surface reaction Si(CH3)(OC(CF3)(CHC(CF3)(O)))(ads) → SiOC(CF3)(CHC(CF3)(O))(ads) + CH3(ads) on Ru(0001) by harmonic transition-state theory on r2SCAN+rVV10//rev-vdW-DF2 (remark: the same calculation in rev-vdW-DF2 missed its lab check on barriers) => log10 of the forward rate constant in s⁻¹ (200 °C) 1.1, log10 of the forward rate constant in s⁻¹ (300 °C) 3.1, log10 of the forward rate constant in s⁻¹ (400 °C) 4.5, log10 of the backward rate constant in s⁻¹ (300 °C, per site at unit coverages) 5.4